Computed values

Calculations on lanthanum yttrium indium sulfide (La3YIn4S12) [Pm] with MS0 yield a computed band-gap energy of 2.04 eV.

Calculations on strontium orthogermanate (Sr2GeO4) [I4/mmm] with r²SCAN yield a computed band-gap energy of 3.53 eV.